When lithium nickel vanadate in Cmcm, No. 63 (element: Li) is calculated with the removal of an element (r²SCAN+U, with a rival that only a learned potential relaxed), in part estimated by learned potentials, the energy above competing phases after complete Li removal is 119 meV atom⁻¹ and the energy above hull after full Li removal is 119 meV atom⁻¹.